Simulation summary

HSE06 ΔSCF gives a Si atom (bonded to 1 H at 1.60 Å and 3 Si at 2.33 to 2.35 Å; bonded to the added H; 7.0 Å into the Si from the Si/SiO2 interface at the channel's lower face) at interstitial H (charge +1; 7.8 Å into the Si from the Si/SiO2 interface at the channel's lower face) in a stack of Hf$_{0.5}$Zr$_{0.5}$O$_{2}$/SiO$_{2}$/Si(001) (remark: atoms' shifts narrowly missed their lab check; one small model of the interface; the frozen core made Si's shifts 12% too large in test molecules) a Si 2p core-level shift relative to the mean binding energy inside defect-free Si of 1.08 eV.
r²SCAN ΔSCF on HSE06 geometries predicts that a Si atom (bonded to 3 O at 1.61 to 1.65 Å and 1 Si at 2.53 Å; 1.3 Å from the defect's centre; 5.6 Å into the amorphous SiO2 from the other interface) at an O vacancy (charge 0; 5.6 Å into the amorphous SiO2 from the interface) in a stack of Si(001) with an overlayer of SiO$_{2}$ (model 3) (remark: atoms' shifts narrowly missed their lab check; one small model of the interface; the frozen core made Si's shifts 12% too large in test molecules) has a change in the same atom's Si 2p binding energy on introducing the defect of -0.68 eV.
HSE06 ΔSCF predicts that a Si atom (bonded to 3 O at 1.63 to 1.65 Å and 1 Si at 2.41 Å; 1.5 Å from the defect's centre; 1.3 Å into the amorphous SiO2 from the interface) at an O vacancy (charge 0; 2.7 Å into the amorphous SiO2 from the interface) in a stack of SiO$_{2}$ on Si$_{0.5}$Ge$_{0.5}$(001) biaxially strained to the Si lattice constant (remark: atoms' shifts narrowly missed their lab check; one small model of the interface; the alloy is an ordered stand-in; the frozen core made Si's shifts 12% too large in test molecules) has a change in the same atom's Si 2p binding energy on introducing the defect of -0.63 eV.
LAK ΔSCF on r²SCAN geometries predicts that an added Si atom (bonded to 9 Ru at 2.48 to 2.82 Å; in the electrode's outer plane) at Si on Ru's site (in the electrode's outer plane) in a stack of amorphous SiO2 between Ru(0001) electrodes with 1.1 more O per nm² (remark: atoms' shifts narrowly missed their lab check; one small model of the interface; the shift's zero is unsure by a few tenths of an eV; the frozen core made Si's shifts 12% too large in test molecules) has a shift in the silicon 2p core-electron binding energy from its mean between 3 and 5.5 Å from the metal in defect-free amorphous SiO$_{2}$ of -4.23 eV.
r²SCAN ΔSCF on HSE06 geometries gives a Si atom (bonded to 1 H at 1.65 Å, 3 Si at 2.32 to 2.34 Å and 1 Ge at 2.58 Å; bonded to the added H; 6.6 Å into the Si0.5Ge0.5 from the interface) at interstitial H (charge -1; 7.5 Å into the Si0.5Ge0.5 from the interface) in a stack of heteroepitaxial Si$_{0.5}$Ge$_{0.5}$ on Si(001) constrained to the substrate's in-plane lattice constant (remark: atoms' shifts narrowly missed their lab check; one small model of the interface; the frozen core made Si's shifts 12% too large in test molecules) a change in the same atom's Si 2p binding energy on introducing the defect of -0.43 eV.
PBEsol ΔSCF on HSE06 geometries gives a Si atom (bonded to 3 O at 1.59 to 1.63 Å and 1 N at 1.72 Å; 3.0 Å from the defect's centre; 0.9 Å into the amorphous Si4O5N2 from the interface) at an N vacancy (charge 0; spin moment 1 μB; 3.0 Å into the amorphous Si4O5N2 from the interface) in a stack of Si$_{4}$O$_{5}$N$_{2}$/Si(001) (remark: atoms' shifts narrowly missed their lab check; one small model of the interface; the mean of any spin-split line; atoms move off their sites; the frozen core made Si's shifts 12% too large in test molecules; includes this model's interface dipole) a Si 2p core-level shift relative to the mean binding energy inside defect-free Si of 2.85 eV.